Simulation summary

Q: What does PBEsol give for V3GeC (Cmcm)?
A: The E_form is -0.6 eV per atom.

Q: What does HSE06 give for Mg2HgTe3 (Cmc21)?
A: The calculated minimum vertical gap between the valence and conduction bands is 2.13 eV.

Task: estimate the r²SCANh result for Mg15In8SnP8N32 (P1).
Answer: E_form -0.8 eV per atom

Task: estimate the r²SCAN+rVV10 result for a (110)-oriented cubic BAs surface.
Answer: γ_surf 1.8 J/m^2

Task: estimate the r2SCAN result for the (110) surface of In8Mo(PF6)7F6 (P-1).
Answer: γ_surf 0.1 J/m^2

Q: What does r2SCAN give for the (114) surface of Ti4MoIr3 (I4/mmm)?
A: The γ_surf is 2.5 J/m^2.

Task: estimate the G0W0 from r²SCAN result for TlSO3F (Pnma) (start: r²SCAN).
Answer: smallest vertical quasi-particle gap at the G₀W₀ level with an r²SCAN reference 7.98 eV and minimum direct gap minus fundamental gap from G0W0 on top of r2SCAN 0.00 eV

Task: estimate the r2SCAN result for MoBe8Ge4Si3P16 (I-4).
Answer: mean atomic volume 17 A^3/atom